Simulation summary

crystal; space group; functional; energy of mixing from SrH2PbO2Br2 and SrH2PbO2Cl2 in the Cm structure [meV/atom]
SrH2PbO2BrCl; Cm; RPA@r²SCAN; 3.655